Computed values

DD-RSH-CAM run on alpha-Si3N4, point defect Pt_i finished: d_min(Pt–N), q = +3 = 2.11 Å, d_min(Pt–N), q = +2 = 2.12 Å, d_min(Pt–N), q = +1 = 2.19 Å, d_min(Pt–N), q = 0 = 2.16 Å, d_min(Pt–Si), q = -2 = 2.33 Å, d_min(Pt–Si), q = -4 = 2.35 Å